First-principles data

CaZn₂Sb₂ (calcium zinc antimonide) in P3̄m1, Li_{Zn} by r2SCAN+rVV10 with HSE06 band edges (remark: Its formation energy is below zero at every Fermi level, so either the crystal takes up this defect in bulk, or a competing phase that would limit it isn't listed) -> E(0/-1) - E_VBM 0.01 eV, E_CBM - E(0/-1) 0.49 eV
K₂Cd(SeO₃)₂ in R3̄m, K_{Cd} by DD-RSH-CAM (remark: further charges may be stable) -> E(0/-1) - E_VBM 1.73 eV, E_CBM - E(0/-1) 5.82 eV
Cu2CdSnSe3S in Cm, In on Cd's site by HSE06 -> E(+1/0) - E_VBM 0.74 eV, E_CBM - E(+1/0) 0.00 eV
wurtzite ZnO in P63mc, Ag on Zn's site next to interstitial Li by HSE06 -> E(+1/0) - E_VBM 0.61 eV, E_CBM - E(+1/0) 1.92 eV
Suzuki-type Na₆CdCl₈, Cdᵢ by r2SCAN with HSE06 band edges (remark: further charges may be stable) -> E(+2/+1) - E_VBM 3.42 eV, E_CBM - E(+2/+1) 2.17 eV, E(+1/0) - E_VBM 3.66 eV, E_CBM - E(+1/0) 1.93 eV
Tl3SbS3 in R3m, Cl on S's site by r2SCAN+rVV10 with HSE06 band edges -> E(+1/0) - E_VBM 1.55 eV, E_CBM - E(+1/0) 0.38 eV, E(0/-1) - E_VBM 1.60 eV, E_CBM - E(0/-1) 0.33 eV
Sr₃Ge₂B₆O₁₆ in P1̄, Va_{O}, site 2i at 0.33 0.93 0.2 by r2SCAN with HSE06 band edges (remark: further charges may be stable) -> E(+2/0) - E_VBM 3.82 eV, E_CBM - E(+2/0) 2.79 eV
CdMoTeO6 in P-421m, interstitial O by HSE06 -> E(+2/+1) - E_VBM 1.04 eV, E_CBM - E(+2/+1) 3.28 eV, E(+1/0) - E_VBM 1.34 eV, E_CBM - E(+1/0) 2.99 eV, E(0/-2) - E_VBM 2.27 eV, E_CBM - E(0/-2) 2.05 eV
m-ZrO₂, (Ca_{Zr}–La_{Zr}) defect complex by PBE0 (remark: the host may rearrange around Ca_Zr–La_Zr(+2); the host may rearrange around Ca_Zr–La_Zr(0)) -> E(+2/0) - E_VBM 0.73 eV
beta-RuP₄ in P1̄, Va_{P}, site 2i at 0.27 0.43 0.45 by DD-RSH-CAM (remark: further charges may be stable) -> E(+1/0) - E_VBM 0.58 eV, E_CBM - E(+1/0) 1.20 eV, E(0/-1) - E_VBM 0.97 eV, E_CBM - E(0/-1) 0.80 eV, E(-1/-2) - E_VBM 1.40 eV, E_CBM - E(-1/-2) 0.37 eV
zinc-blende AlAs in F-43m, Te on As's site next to a vacancy of Al by r2SCAN -> E(+1/0) - E_VBM 0.12 eV, E(0/-1) - E_VBM 0.57 eV, E(-1/-2) - E_VBM 0.90 eV
Cd₄SeS₃ in Pmn2₁, Fe_{Cd}, site 4b at 0.24 0.66 0.98 by r2SCAN+rVV10 with HSE06 band edges -> E(+1/0) - E_VBM 1.08 eV, E_CBM - E(+1/0) 0.96 eV
CaIn₂F₈ (calcium indium fluoride) in C2/m, Fᵢ by HSE06 -> E(+1/0) - E_VBM 1.07 eV, E_CBM - E(+1/0) 5.83 eV, E(0/-1) - E_VBM 2.67 eV, E_CBM - E(0/-1) 4.23 eV
Tb₃Cu₃Sb₄ (terbium copper antimonide) in I4̄3d, O_{Sb} by r2SCAN with HSE06 band edges (remark: 4f levels left out) -> E(+1/0) - E_VBM 0.20 eV, E_CBM - E(+1/0) 0.38 eV
chalcopyrite AgGaS₂ in I4̄2d, Va_{Ag} by HSE06 -> E(0/-1) - E_VBM 0.11 eV, E_CBM - E(0/-1) 2.14 eV
pre-perovskite PbTiO₃ in I4/m, N_{O}, site 8h at 0.03 0.6 0 by r2SCAN with HSE06 band edges -> E(+1/0) - E_VBM 0.72 eV, E_CBM - E(+1/0) 2.79 eV, E(0/-1) - E_VBM 0.95 eV, E_CBM - E(0/-1) 2.56 eV